With HSE06, we obtain for a-HfO$_{2}$/a-In$_{3}$GaZn$_{2}$O$_{8}$ interface with a nearby oxygen vacancy (distance to interface 1 = 2.0 Å, in a-HfO$_{2}$, nearest neighbors 2 × Hf, 1 × Zn) (remark: one site in one model; shallow levels aren't counted; a lower structure may be missing) a charge state stable throughout the band gap of amorphous In$_{3}$GaZn$_{2}$O$_{8}$ of 2 e.